Calculated properties

Within HSE06, Ni3AgCoCuSn2 (Pm) is found to have a density of states within about 0.4 eV of the Fermi level of 0.346 states/eV per atom, a spin polarisation near the Fermi level of -9.06 % and a largest spin moment on one atom of 1.937 μB.